Calculated properties

Crystal, Space group, System, Theory, Remark, Result
"Gd/Ta co-substituted Pca2₁ Hf0.5Zr0.5O2 (Gd on 12.5% of cation sites, Ta on 12.5% of cation sites)", -, "fully relaxed Hf12Zr12Gd4Ta4O64 supercell, one special quasi-random structure", r2SCAN+rVV10, not checked against measurements, Hill bulk modulus 199 GPa; Hill shear modulus 104 GPa
amorphous InGaZnO4 cooled from the melt at 270 K/ps, -, "O atom (bonded to 2 In, 1 Ga and 1 Zn; 3.74 Å from the defect) at an O vacancy holding one H (charge -1; as H on metal; the missing O was bonded to 1 In, 1 Ga and 2 Zn; nearest metals Zn at 1.7 Å, Zn at 1.8 Å, Ga at 1.8 Å, In at 2.6 Å and Zn at 3.3 Å)", LAK on r2SCAN geometries, "such values missed their lab check; a learned potential made the glass; it may ionize in a larger cell; metals trap two of the electrons, and in HSE06 such forms are almost never as stable as charge +1", quadrupole coupling C_Q of ¹⁷O 2.70 MHz
copper, Fm-3m, "ledge along [010] on the (100)-oriented surface, no reconstruction, monolayer-high, from the (301) vicinal surface with 5.3 Å wide terraces", PBEsol, the same calculation in r2SCAN+rVV10 missed its lab check, step formation energy per period 322 meV; step formation energy per length 90.1 meV/Å
gaseous GeCl2(OiPr), -, name: dichloro(isopropoxo)germanium, ωB97X-D3(BJ), -, shortest Ge-Cl distance (center to ligand) 2.145 Å; longest Ge-Cl distance (center to ligand) 2.164 Å; Ge-O distance 1.761 Å; Cl-Ge-Cl angle 109 degrees; smallest Cl-Ge-O angle 105 degrees; largest Cl-Ge-O angle 108 degrees